DFT results

According to r2SCAN, a (101)-oriented surface of tetragonal PdPb2 (No. 140) (9.1 Å thick film) has a work function of 3.98 eV.

According to r2SCAN, RuNbO4 (Cmmm) has a density of states within about 0.4 eV of the Fermi level of 0.588 states/eV per atom.

According to LDA, a (10-10)-oriented surface of trigonal SnGe3 (No. 164) (10.8-Å-thick slab passivated with hydrogen) (remark: doubtful: it includes the strain energy of another functional's geometry) has a surface energy relative to the bulk and H2 molecules of 0.163 J/m².

According to revPBE, a (001)-oriented surface of rock-salt HfN (4.5 Å thick film) has a work function of 2.72 eV. Experiment gives HfN (Fm-3m) a work function of 3.7 eV.

At the r2SCAN level, Zn substituting for In in AlIn2GaO6 (P-6m2) (1 in 6) shows a net spin moment of the cell of 1 μB and a largest spin moment on one atom of 0.106 μB.

At the revTPSS level, substitutional Cd on the Li site (CdLi) in trigonal LiAg2 (No. 164) (1 out of 9) shows a density of states within about 0.4 eV of the Fermi level of 0.268 states/eV per atom.

At the HSE06 level, a (001)-oriented surface of orthorhombic LiCu2F5 (No. 63) (9.7 Å thick film) shows a largest spin moment on one atom of 0.827 μB.

At the LDA level, orthorhombic SrHfO3 (No. 74) shows a theoretical widest gap near the Fermi level of 3.880 eV and a theoretical gap between filled and empty levels of 3.880 eV. In experiments on SrHfO3 (cubic perovskite, Pm-3m), the band gap is 6.1 eV.

According to HSE06, monoclinic Y2InCu3O6 (No. 12) has a theoretical band gap of 3.26 eV.

According to LDA, monoclinic Hf2TaS5Se (No. 8) (remark: doubtful: it includes the strain energy of another functional's geometry) has a formation energy of -1.45 eV/atom.

According to PBEsol, substitutional B on the C site (BC) (site 1 of 2) in rhombohedral SnSi3C4 (No. 160) (biaxially strained by -0.5% in the ordered crystal's own (111) plane, 1 out of 16) has a lattice constant a of 6.364 Å, a lattice constant c of 7.851 Å, a mean distance from the doped site to its 4 nearest neighbours of 2.011 Å and a change in volume per atom of 0.063 %.

According to PBEsol, a (100)-cut slab of HfO2 (thickness: approx. 7 Å) has a lattice constant a of 3.570 Å, a lattice constant b of 5.142 Å and a height between the outermost atoms of 5.673 Å.

At the r2SCAN level, the (11-20) surface of SnGeSTe (R3m) (4.2 Å film) shows an ionization energy of 5.02 eV.

At the PBEsol level, a (11-20)-oriented surface of trigonal HgZn2SeTe2 (No. 156) (4.3 Å thick film) shows an ionization energy of 5.41 eV.

According to PBE+D3, a (0001)-oriented surface of phenacite-type Ge3N4 (6.2 Å thick film) has an electron affinity of 5.17 eV.

According to r2SCAN, a neutral Si-on-Ge antisite (3-fold site) in SnSi5C4Ge2 (P3m1) (48-atom cell) has a density of states within about 0.4 eV of the Fermi level of 0.113 states/eV per atom.